We ran MACE-MPA-0 (machine-learned potential) on CaTi2O4 in Cmcm and found that its heat of formation is -3.11 eV per atom.
When B1 HfN is calculated with r2SCAN+SOC, the electronic DOS in a window of about ±0.4 eV centered on the Fermi energy is 0.289 states/eV per atom.